DFT results

We ran r²SCAN+rVV10 on GaN(10$\bar{1}$0) with 4.1 × 10¹⁴ HF cm⁻² adsorbed, terminated by one F on each top Ga and one H on each top N (0.99 nm² cell) (remark: a rebuilt layer, which a real surface needn't reach; from a provisional projection) and found that its mean F-Ga ICOHP (added F bonded to 2 Ga) is -4.21 eV and its mean F-Ga bond order ICOBI (added F bonded to 2 Ga) is 0.37.